Computed values

crystal; symmetry; case; theory; remark; result
NbB2; R-3m; -; r²SCAN-L; -; "DOS within ~0.2 eV of E_F 0.525 states/eV per atom; average electron speed at the Fermi level 4.675 10⁵ m/s"
Al₂TiSi₂; P3̄m1; -; DFT (PBEsol); -; "DOS within ~0.2 eV of E_F 0.322 states/eV per atom; Hill shear modulus 42.57 GPa; aggregate Young's modulus Y (VRH) 111.7 GPa; second-order elastic constant C11 146.7 GPa; second-order elastic constant C12 84.66 GPa; second-order elastic constant C13 66.79 GPa"
Cu₂HfMg; P4/mmm; -; PBEsol+SOC; -; DOS within ~0.2 eV of E_F 0.675 states/eV per atom
BaAsF; Cmcm; +2% biaxial strain parallel to (001); SG4; doubtful; DOS within ~0.2 eV of E_F 0.164 states/eV per atom
RuW₃; Immm; -; DFT (PBEsol); -; "DOS within ~0.2 eV of E_F 0.821 states/eV per atom; average electron speed at the Fermi level 4.335 10⁵ m/s"
WO2; Fm-3m; at 15 GPa; WC; -; "DOS within ~0.2 eV of E_F 1.352 states/eV per atom; average electron speed at the Fermi level 2.201 10⁵ m/s"
SnPdSb; F4̄3m; constrained to the NiSnSb lattice; DFT (PBEsol); -; "DOS within ~0.2 eV of E_F 0.556 states/eV per atom; average electron speed at the Fermi level 7.379 10⁵ m/s"
GaRe₅; Cmmm; +3% (100) biaxial strain, out-of-plane dimension fixed; DFT (r2SCAN); -; "DOS within ~0.2 eV of E_F 0.955 states/eV per atom; strain energy per atom 51.55 meV per atom; avg. in-plane stress (+ = tension) 17.23 GPa"
ordered Hf₀.₅Zr₀.₅NbGe; I4mm; -; WC+SOC; -; DOS within ~0.2 eV of E_F 0.488 states/eV per atom
LaSr; P4/nmm; -; DFT (LDA); -; DOS within ~0.2 eV of E_F 1.167 states/eV per atom
WNb₂ZrP₄; Pmm2; constrained to the TaNb₂WP₄ lattice; optB86b-vdW; -; DOS within ~0.2 eV of E_F 0.349 states/eV per atom
ordered Zr₀.₅Ti₀.₅MoN; Pm; -; DFT (PBEsol); -; "DOS within ~0.2 eV of E_F 0.560 states/eV per atom; Hill shear modulus 128.0 GPa; aggregate Young's modulus Y (VRH) 328.9 GPa; polarization-averaged intraband plasma energy 4.121 eV; ρ_0λ averaged over transport directions 12.00 10⁻¹⁶ Ω m²; ν_VRH 0.285"